DFT results

r2SCAN ΔSCF on r2SCAN+rVV10 geometries run on hydroxylated wz-ZnO(0001) (5.6 μ-OH nm⁻²), surface Zn atom (bonded to 4 O; 1.3 Å below the adsorbate-free surface's top heavy atom) beside the adsorbed product of the step O-H* + Sn(OMe)4 → O-Sn(OMe)3* + MeOH, coverage 0.92 per nm² (remark: its lab check passed, but had no case like this; the slab has an unscreened polarization field; the product may have lower forms) finished: final-state (screening) part of the Zn 2p3/2 shift (relative to the substrate's own line) = 0.17 eV